DFT results

Crystal & Symmetry & System & Method & Remark & Result \\
\hline
CoCl2 adsorbed on (100)-oriented, Co/Si-terminated CoSi after prior adsorption of 8.5 Cl atoms per nm² & - & 1.17 nm² cell & rev-vdW-DF2 & this method missed its lab check on clean surfaces; the surface itself rearranges; the layer rearranges into a higher form than its reference, and a lower one may exist; an adsorbed state may be short-lived & adsorption energy (negative if bound) -0.89 eV; change in adsorption energy from the clean surface (positive if weaker) 3.08 eV \\
TiN(111), with a full layer of O in the places of the next N, and H on one O in three & - & band of the bend of OH bonded to three Ti (6 modes per cell) at the reacting site before the step O-H* + MoO2Cl2 → O-MoO2Cl* + HCl, 0.9 nm² cell & r2SCAN+rVV10 & not checked against measurements; an idealized termination; less sure, as it couples to atoms that were held & infrared intensity (per cell, field normal to the surface) 0.4 km/mol \\
copper dialuminide (CuAl2) & I4/mcm & unsupported 0.8-nm-thick nanosheet with (100) faces, made, 8 atomic layers, both faces Al-terminated and cut 1.09 Å above the next Al layer, with 3.5 O atoms/nm² adsorbed in an ordered layer on the top face & PBEsol on rescaled r2SCAN geometries & not checked against measurements; partly reconstructed from the ideal cut & adsorption energy per O atom (against ½ O2, negative if bound, without zero-point energy) -4.16 eV \\
clean bixbyite Sc2O3(111) & - & ligand transfer O* + SOCl2 → O-SOCl* + Cl*, which hands Cl to a top Sc atom (originally bonded to 5 O), 1.67 nm² cell & ωB97M-V//r2SCAN+rVV10 & not checked against measurements; the ligand ends on another atom & activation barrier (from the adsorbed state) 0.64 eV; transition-state energy (relative to the separated reactants) -0.33 eV; reverse barrier 3.05 eV \\
monoclinic HfO2 & P21/c & Nb on Hf's site next to Y on Hf's site, in its lowest form at each charge & HSE06 & the supercell may bias an open shell's anisotropy; not checked against measurements & change in formation energy at a hydrostatic volume change of -1.5% (charge +1, Fermi level at the valence band top) 49 meV; change in formation energy at a hydrostatic volume change of +1.5% (charge +1, Fermi level at the valence band top) -77 meV; change in formation energy at -2% biaxial strain in the (001) plane (charge +1, Fermi level at the valence band top) 51 meV; change in formation energy at +2% biaxial strain in the (001) plane (charge +1, Fermi level at the valence band top) -139 meV; change in formation energy at -1% strain under uniaxial stress along [100] (charge +1, Fermi level at the valence band top) 3 meV; change in formation energy at +1% strain under uniaxial stress along [100] (charge +1, Fermi level at the valence band top) -13 meV \\
Cu2Al3 & P-3m1 & unsupported 1.14-nm-thick nanosheet with (10-10) faces, made, 10 atomic layers, both faces Al-terminated, 300 K, current along [0001] & r2SCAN & not checked against measurements & ballistic conductance per width (Fermi level shifted by -0.2 eV) 6.78 G₀/nm; ballistic conductance per width (Fermi level shifted by -0.1 eV) 5.74 G₀/nm; ballistic conductance per width (Fermi level shifted by +0.1 eV) 4.27 G₀/nm; ballistic conductance per width (Fermi level shifted by +0.2 eV) 5.17 G₀/nm \\
amorphous Ga-Zn oxide (Ga:Zn = 1:2) & - & O atom (bonded to 4 Zn at 1.93 to 2.07 Å), defect-free, quenched sample 4 & LAK on r2SCAN geometries & such values missed their lab check; a learned potential made the glass & quadrupole coupling C_Q of ¹⁷O -1.58 MHz \\
clean amorphous Al2O3 surface & - & B atom (bonded to 3 Cl, and to O of the surface) of intact adsorbed BCl3, coverage 0.90 per nm² & r2SCAN on r2SCAN+rVV10 geometries & one small patch, and a learned potential made the glass; at best metastable, as a reacted form is lower; a bond of the surface opens & Bader charge of B (ground state) 2.12 e; Bader charge of B (with the core hole, counting its charge) 1.02 e; adsorbate's gain of Bader electrons with the core hole (which overstates the charge transfer) 0.43 \\
Ge(100)-2×1 saturated with one SH and one H per dimer (SH groups aligned on one side of the row) & - & band of the S-H stretch of SH bonded to Ge (one mode per cell) at the reacting site before the step S-H* + SiMe3(NMe2) → S-SiMe3* + HNMe2, 1.3 nm² cell & rev-vdW-DF2 & not checked against measurements & infrared intensity (per cell, field normal to the surface) 0.0 km/mol \\
amorphous InGaO_x (In/Ga = 1/1) & - & O atom (bonded to 3 In and 1 Ga; 2.99 Å from the defect) at interstitial H (charge +1; as a hydroxyl; nearest metals Ga at 2.5 Å, In at 2.6 Å, In at 2.9 Å, Ga at 3.1 Å and Ga at 3.2 Å) & r2SCAN & such values missed their lab check; a learned potential made the glass & quadrupole coupling C_Q of ¹⁷O -2.52 MHz; field-gradient asymmetry η 0.71 \\
N2 adsorbed on Al/Cu-terminated η2-CuAl(001) (axes b < c < a) & - & - & optB88-vdW//rev-vdW-DF2 & the same calculation in rev-vdW-DF2 missed its lab check on binding energies & harmonic free energy of adsorption at 10 Pa (200 °C) 0.79 eV; harmonic free energy of adsorption at 10 Pa (300 °C) 1.00 eV; harmonic free energy of adsorption at 10 Pa (400 °C) 1.20 eV \\
amorphous In-Ga oxide (In:Ga = 1:2) & - & O atom (bonded to 2 In and 1 Ga; 2.90 Å from the defect) at an O vacancy (charge 0; the missing O was bonded to 2 In and 1 Ga; nearest metals Ga at 1.5 Å, In at 1.8 Å, In at 2.3 Å, Ga at 3.4 Å and Ga at 3.4 Å) & LAK on r2SCAN geometries & such values missed their lab check; a learned potential made the glass & quadrupole coupling C_Q of ¹⁷O 4.53 MHz \\